Calculations on the (100) surface of BaFe2P2O8 in P-1 (12.1 Å film) with vdW-DF-C09 yield an E_vac − E_CBM of 4.6 eV.
Calculations on an isolated sheet of IOY in P4/nmm (1L) with PBEsol yield an E_vac − E_CBM of 2.8 eV.
With RPBE, we obtain for the (010) surface of HfZrO4 in Pc (15.9 Å film) an E_vac − E_CBM of 3.3 eV.
With rev-vdW-DF2, we obtain for an isolated sheet of MoSTe3W in Pmc21 (1L) (remark: doubtful) an E_vac − E_CBM of 3.8 eV.
Calculations on CGe2Si2Sn(11-20) surface in P3m1 (3.8 Å thin film) with PBEsol+D3(BJ) yield an E_vac − E_CBM of 4.3 eV.
With MS2, we obtain for an isolated sheet of HfS2 an E_vac − E_CBM of 5.1 eV.
With LDA, we obtain for F6RbSb(11-20) surface in R-3 (7.7 Å thin film) an E_vac − E_CBM of 4.8 eV.
Calculations on CdMg2O4Zn(11-20) surface in P3m1 (5.0 Å thin film) with r²SCAN yield an E_vac − E_CBM of 3.5 eV.